DFT results

Formula & Space group & Theory & Remark & Result & measured \\
\hline
AlLiH4 & P-43m & AM05 & doubtful: it includes the strain energy of another functional's geometry & enthalpy of formation -0.06 eV/atom & AlLiH4 (P21/c): formation enthalpy = -116.3 kJ/mol (298.15 K) \\
Nb3B2 & P4/mbm & LDA & doubtful: it includes the strain energy of another functional's geometry & enthalpy of formation -0.68 eV/atom & - \\
InGaBAlP4 & Pm & r2SCAN & - & mean atomic volume 19.2 Å³ per atom & - \\
ordered Mo0.75W0.25O3 & Im-3m & CHGNet 0.3.0 (machine-learned potential) & doubtful: the cell and its end members may not have kept one structure & mixing enthalpy with respect to Pm-3m WO3 and Pm-3m MoO3 -4.170 meV atom⁻¹ & - \\